Simulation summary

When a free-standing (001) film of 6 cation layers cut from monoclinic (P21/c) ZrO2 (2×1 cell, bare, doped with 1 Si for Zr per 54 Å² cell, dopants in the second cation layer) is calculated with LDA on r²SCAN+rVV10 geometries (remark: the same calculation in r2SCAN+rVV10 missed its lab check; the doped film is only metastable with the dopants in the middle), the Si segregation energy relative to the slab centre (negative if favourable) is -0.384 eV per Si.